DFT results

optB86b-vdW run on BaAl2PtSi (I4mm) finished: enthalpy of formation = -0.74 eV/atom
vdW-DF2 run on TiAlTa2C4 (P2/m) finished: DOS within ~0.2 eV of EF = 0.232 states/eV per atom
r²SCAN run on MnAgZnIn (P4mm), -2.25% uniaxial strain along [110] (remark: doubtful) finished: strain-induced change in total energy = 2.817 meV per atom, uniaxial stress (+ tensile, − compressive) = -1.646 GPa
PBEsol run on ZrPdAg2 (I4/mmm) finished: orientationally averaged ρλ figure of merit = 14.37 10⁻¹⁶ Ω m², (ρλ)_ab = 11.16 10⁻¹⁶ Ω m², ρ0λ along c = 33.85 10⁻¹⁶ Ω m², ν (Hill average) = 0.387, aggregate compressional wave velocity VP = 4.416 km s⁻¹, aggregate shear-wave velocity VS = 1.897 km s⁻¹
rev-vdW-DF2 run on Al2Ga2TeSe2S (Pm) (remark: doubtful: it includes the strain energy of another functional's geometry) finished: enthalpy of formation = -0.63 eV/atom
HSE06 run on 1T-MoTe2 (P-3m1) finished: DOS within ~0.2 eV of EF = 0.274 states/eV per atom, mean Fermi velocity ⟨vF⟩ = 4.054 10⁵ m/s
PBEsol run on Rh5Pt (P4/mmm), on the lattice of Pd5Pt (remark: without LO-TO splitting) finished: highest optical phonon frequency at Γ = 204 cm⁻¹
HSE06 run on LaRhPt (Imma) finished: DOS within ~0.2 eV of EF = 0.558 states/eV per atom
HSE06 run on Ta4WMo (P4/mmm) finished: calculated bandgap = 0.00 eV
PET-MAD-S 1.6 (machine-learned potential) run on AuCoTe2 (P63/mmc) finished: mean atomic volume = 24.0 Å^3/atom
PBEsol run on RbC (P-62m) (remark: without LO-TO splitting) finished: highest optical phonon frequency at Γ = 1846 cm⁻¹
PBEsol run on Al2NP (Pmc21), under an applied pressure of 8 GPa (remark: without LO-TO splitting) finished: highest optical phonon frequency at Γ = 720 cm⁻¹